Calculated properties

1. single Re adatom at a B-type step on Re(0001): transition-state theory on PBEsol with r2SCAN+rVV10's prefactor (remark: the same calculation in r2SCAN+rVV10 missed its lab check on barriers) k<sub>edge</sub> per path for hopping along the step foot (T = 25 °C) 120 s⁻¹, k<sub>edge</sub> per path for hopping along the step foot (T = 100 °C) 13000 s⁻¹, k<sub>edge</sub> per path for hopping along the step foot (T = 250 °C) 2.7e+06 s⁻¹, k<sub>edge</sub> per path for hopping along the step foot (T = 400 °C) 5.2e+07 s⁻¹
2. a single Mo adatom at a B step (with a triangular microfacet) of Co(0001): transition-state theory on RPBE (remark: the same calculation in r2SCAN+rVV10 missed its lab check on barriers; the search for paths was incomplete; a saddle lies slightly off the traced path) k<sub>edge</sub> per path for hopping along the step foot (T = 25 °C) 1.4e+07 s⁻¹, k<sub>edge</sub> per path for hopping along the step foot (T = 100 °C) 1.5e+08 s⁻¹, k<sub>edge</sub> per path for hopping along the step foot (T = 250 °C) 2.1e+09 s⁻¹, k<sub>edge</sub> per path for hopping along the step foot (T = 400 °C) 9.4e+09 s⁻¹
3. a single Ti adatom at an A step (with a square microfacet) of Rh(111): transition-state theory on PBEsol (remark: the same calculation in r2SCAN+rVV10 missed its lab check on barriers) k<sub>edge</sub> per path for hopping along the step foot (T = 25 °C) 38000 s⁻¹, k<sub>edge</sub> per path for hopping along the step foot (T = 100 °C) 1.5e+06 s⁻¹, k<sub>edge</sub> per path for hopping along the step foot (T = 250 °C) 1e+08 s⁻¹, k<sub>edge</sub> per path for hopping along the step foot (T = 400 °C) 1e+09 s⁻¹
4. isolated Co adatom at a close-packed step edge of Pt(100): transition-state theory on RPBE with r2SCAN+rVV10's prefactor (remark: the same calculation in r2SCAN+rVV10 missed its lab check on barriers) k<sub>edge</sub> per path for hopping along the step foot (T = 25 °C) 12 s⁻¹, k<sub>edge</sub> per path for hopping along the step foot (T = 100 °C) 2700 s⁻¹, k<sub>edge</sub> per path for hopping along the step foot (T = 250 °C) 1.3e+06 s⁻¹, k<sub>edge</sub> per path for hopping along the step foot (T = 400 °C) 4e+07 s⁻¹